1. CuPt-ordered In2AsSb [R3m], -0.75% biaxial strain in the (10-10) plane: PBEsol energy relative to the unstrained cell 0.963 meV/atom, mean in-plane stress, positive in tension -0.657 GPa